DFT results

α-cristobalite SiO2(101) surface with 4.9 single silanol groups per nm², C atom (in a molecule with no bond to the surface; bonded to 3 H and C; one of 6 alike) of intact adsorbed W(NtBu)2(NMe2)2, coverage = 0.61/nm2 by HSE06 ΔSCF on r²SCAN+rVV10 geometries (remark: not checked against measurements) → core-level C 1s binding-energy shift (relative to C bonded to 3 H and C in gaseous W(NtBu)2(NMe2)2) 0.28 eV
bare, unpassivated (-111) surface of the monoclinic polymorph of ZrO2, C atom (bonded to 2 F and C) of intact adsorbed hexafluorobutadiene, coverage = 0.75/nm2 by PBEsol ΔSCF on r²SCAN+rVV10 geometries (remark: not checked against measurements; at best metastable, as a reacted form is lower) → ΔE_B(C 1s) relative to C coordinated by 2 F and one C in C4F6 gas -1.52 eV